gaseous Si(NMe2)2(OMe), name: bis(dimethylamido)(methoxo)silicon
functional: binary-encounter-Bethe (BEB) theory on G0W0 levels//ωB97X-D3(BJ)
remark: not checked against measurements
E(σ_max) for electron-impact ionization: 74 eV

gaseous Si(NMe2)3(OMe), name: tris(dimethylamino)(methoxy)silane
functional: binary-encounter-Bethe (BEB) theory on G0W0 levels//ωB97X-D3(BJ)
remark: not checked against measurements
E(σ_max) for electron-impact ionization: 74 eV

gaseous Al(tBu)3, name: tris(tert-butyl)aluminium
functional: binary-encounter-Bethe (BEB) theory on G0W0 levels//ωB97X-D3(BJ)
remark: not checked against measurements
E(σ_max) for electron-impact ionization: 70 eV

gaseous GeCl2(OH), name: dichloro(hydroxo)germanium
functional: binary-encounter-Bethe (BEB) theory on G0W0 levels//ωB97X-D3(BJ)
remark: not checked against measurements
E(σ_max) for electron-impact ionization: 72 eV